{"compound": "bare Ru(0001) versus methylated amorphous SiO2 (a model of SiOCH), with 2.8 Si-CH3 and 1.4 OH per nm²", "system": "initial uptake of tricarbonyl(2,3-dimethylbutadiene)ruthenium after the inhibitor aniline (100 Pa; a full layer wherever it stays), precursor at 10 Pa", "method": "transition-state theory on rev-vdW-DF2//r²SCAN+rVV10 (no better than guessing on published processes)", "remark": "this method missed its lab check on sticking probabilities; first steps on ideal surfaces, not a film's selectivity; one patch of a glass that a learned potential made; the slab may have a lower form; this approach missed its lab check on selectivity; uptake on Ru(0001) may be too high; uptake on SiOCH is rough", "log10 of the uptake rate on Ru(0001) over that on SiOCH (150 °C)": 14.3}